Computed values

## ZnSnBi2 (I-42d), (110) surface, 4.6 Å film
HSE06 results
remark: doubtful: it includes the strain energy of another functional's geometry
E_surf: 0.33 J/m2

## HfVS2Te2 (P2/m, No. 10), ultrathin sheet, thickness 1 layer
LDA results
net magnetization: 0.18 Bohr magnetons per atom

## indium gallium aluminum arsenide In3Ga2AlAs6 (C2, No. 5), cadmium at the indium position (site 1 of 2), 16.7% Cd-doped
r2SCAN results
theoretical largest gap near E_F: 0.567 eV
theoretical E_LUMO − E_HOMO: 0.000 eV

## Tl2ZrBr6 (R-3), Pb substituting for Tl, 1 in 8
optB86b-vdW results
net spin magnetization integrated over the cell: 0.996 Bohr magnetons
maximum local spin moment: 0.191 Bohr magnetons